compound, system, method, Ti-Br distance (bond that the reaction breaks) [Å], Ti-Br Mayer bond order (bond that the reaction breaks), B-Cl distance (bond that the reaction breaks) [Å], B-Cl Mayer bond order (bond that the reaction breaks), Ti-Cl distance (bond that the reaction forms) [Å], Ti-Cl Mayer bond order (bond that the reaction forms)
intermediate complex in the ligand exchange TiBr4 + BCl3 → TiBr3Cl + BBrCl2 in the gas phase, "singlet, with both the old and the new bonds", ωB97X-D3(BJ), 2.54, 0.71, 1.92, 0.84, 2.47, 0.61